orthorhombic SiS2 [Ibam], -2.25% uniaxial strain along [010]
functional: r2SCAN+D3(BJ)
first-shell S bond distance (max.): 2.129 Å

Rb2Zn2PAs [P-6m2]
functional: PET-OMat-S (machine-learned potential)
elastic constant C44: 12.58 GPa
VRH Poisson's ratio: 0.239
longitudinal sound speed in the polycrystalline material: 3.901 km s⁻¹
transverse acoustic velocity v_T in polycrystalline form: 2.284 km s⁻¹
Debye characteristic temperature from elastic data: 247.4 K

IrRh2Al3 [P4/mmm]
functional: PET-OMAD-S (machine-learned potential)
wavenumber of the lowest-lying optical phonon at the Brillouin zone centre (negative if imaginary): 101.0 1/cm

YCuSnSe₂S [Cc], -1.2% biaxial strain in the (100) plane
functional: B3LYP
calculated minimum vertical band gap: 2.811 eV

TiAg [Pmma]
functional: r2SCAN
a-axis length: 4.659 Å
cell parameter along the b axis: 2.905 Å
c lattice constant: 5.069 Å
ρ: 7.537 g/cc
mean nearest-neighbour distance: 2.864 Å
minimum first-shell coordination distance d_min of Ag: 2.858 Å

ZnGa₄As₄S [R3m]
functional: PBEsol
Debye characteristic temperature from elastic data: 336.2 K

Sn₃ZnSe₄ [Amm2]
functional: vdW-DF2
calculated minimum vertical band gap: 0.416 eV

KRbCu₂ZrTe₄ [P2]
functional: DD-RSH-CAM
calculated band-gap energy: 2.34 eV

Mg₂Zn₄Se₄STe [P1]
functional: DD-r2SCANH
calculated minimum vertical band gap: 3.367 eV

K2CdSnS4 [I-4]
functional: PET-OMat-S+D3(BJ) (machine-learned potential)
wavenumber of the lowest-lying optical phonon at the Brillouin zone centre (negative if imaginary): 54.91 1/cm

Sn2Ge3SiN8 [R3m]
functional: PET-OMat-S (machine-learned potential)
wavenumber of the lowest-lying optical phonon at the Brillouin zone centre (negative if imaginary): 114.7 1/cm
Tr(κ_L)/3 at room temperature: 11.18 W/m·K
phonon thermal conductivity perpendicular to the c-axis at room temperature: 10.98 W/m·K
lattice thermal conductivity in the c direction at room temperature: 11.56 W/m·K
isotropic average of the lattice thermal conductivity tensor at room temperature in the absence of isotopic disorder: 11.59 W/m·K

Mn8N [Fm-3m]
functional: r2SCAN
electronic density of states near the Fermi level (within about 0.2 eV): 0.937 states/eV per atom
electron spin polarization in an energy window around E_F: -51.27 %
maximum local spin moment: 3.936 μB